Calculated properties

formula; symmetry; case; theory; remark; lowest zone-center optical phonon frequency (negative if imaginary) [cm⁻¹]
Au4InGaAl2S8; Amm2; -; PET-OMat-S+D3(BJ) (machine-learned potential); -; -31.46
hexagonal Lu; P6₃/mmc; +1.5% [11-20] uniaxial strain; HSE06 hybrid DFT; -; 65.09
Nb3CrN4; R-3m; -; SevenNet-l3i5 (machine-learned potential); -; 84.16
Lu3O; P63/mcm; -; DFT (PBEsol); -; 84.43
orthorhombic Co₂PtCu; Pmmm; -; PET-OMat-S (machine-learned potential); -; 105.6
monoclinic AgInSn; C2/m; -; PET-OMat-S (machine-learned potential); doubtful: it relaxed to a cell whose proportions differ from the given one's by over 8%; 32.62
hexagonal MoAu₇; P-6m2; -; PET-OMat-S (machine-learned potential); -; 42.99
triclinic C₂₆H₁₂F₆P₂S₄; P-1; -; r2SCAN+D3(BJ); -; 17.49
rhombohedral Zn₄Mg₃Se₃Te₄; R3m; -; PET-MAD-S 1.6 (machine-learned potential); -; 21.76
tetragonal Zr₅Cu₂In; I4/mmm; -; PET-OMat-S (machine-learned potential); -; 72.90
orthorhombic Y₃Ni₄Pb₄; Immm; -; MACE-MPA-0 (machine-learned potential); -; -37.45
tetragonal Mg₃Lu₄Al; P4/mmm; -; HSE06 hybrid DFT; -; 58.42
hexagonal ordered AlTe₀.₅Se₀.₅; P6₃mc; -; r2SCAN+D3(BJ); -; 18.34
La2Cu4P3; I-4m2; -; HSE06 hybrid DFT; -; -41.65
orthorhombic Cd₂SnSeTe₂; Immm; -; PET-OMat-S (machine-learned potential); -; -43.10
monoclinic C₆H₁₅N₃O₇; P2₁; -; rVV10; -; 45.55